Calculated properties

| crystal | symmetry | functional | result |
|---|---|---|---|
| Ge7 N10 Sr1 | Pc, monoclinic | DFT (r2SCAN) | effective mass of electrons 0.29 m0 |
| ScAu2Ga intermetallic | P63/mmc, hexagonal | DFT (r2SCAN) | number of electrons in occupied 3d states per Sc atom 1.8; barycentre of the filled part of the Sc 3d band referenced to the Fermi energy -2.64 eV; number of electrons in occupied 5d states per Au atom 9.6; barycentre of the filled part of the Au 5d band referenced to the Fermi energy -5.51 eV; number of electrons in occupied 4s states per Ga atom 1.4; barycentre of the filled part of the Ga 4s band referenced to the Fermi energy -7.04 eV |
| Au8In3Ga2 intermetallic | C2/m, monoclinic | DFT (r2SCAN) | density of states at the Fermi level with spin-orbit coupling 0.31 per eV per atom |
| BaAuIn3 intermetallic | I4mm, tetragonal | DFT (r2SCAN) | computed bandgap 0.00 eV |
| C10H11N3O4 | P-1, triclinic | r2SCAN+rVV10 | average net Bader charge per C atom 0.57 e; average net Bader charge per H atom 0.22 e; average net Bader charge per O atom -1.25 e; average net Bader charge per N atom -1.05 e |
| CsK2CuS2 (cesium potassium copper sulfide) | Pnnm, orthorhombic | r2SCAN+rVV10 | m_h* (∥ a) 2.3 m0; hole effective mass along [010] 3.1 m0; hole effective mass along [001] 15 m0 |
| Ho3Ni6Al2 intermetallic | Im-3m, cubic | DFT (r2SCAN) | shear modulus 58.6 GPa; modulus of elasticity in tension 150 GPa; Poisson coefficient 0.28; calculated density 8.71 g cm⁻³; bulk modulus (K) 113 GPa; A_U 0.37 |
| Ge1 O6 Se2 | P21/c, monoclinic | DFT (r2SCAN) | hole effective mass along [010] 3.6 m0; effective mass of holes at 9° to the ab-plane normal 6.6 m0; hole mass 9° off the a-axis 14 m0 |